DFT results

According to r2SCAN, B migration by the interstitial mechanism in CuAl2 in I4/mcm (at the highest saddle for diffusion in three dimensions, B next to 2 Al and 2 Cu) has a shortest B-Al distance of 2.03 Å, a shortest B-Cu distance of 2.06 Å, a distance of B from the nearest ideal Al site of 1.43 Å and a length of B's hop of 2.15 Å. At the r2SCAN level, boron trapped by the scandium vacancy in cubic Al₃Sc in Pm-3m, no. 221 (B coordination: 4 Al + 1 Sc) shows a shortest B-Al distance of 2.08 Å, a shortest B-Sc distance of 2.47 Å and a distance of B from the nearest ideal Sc site (a vacated one) of 1.66 Å.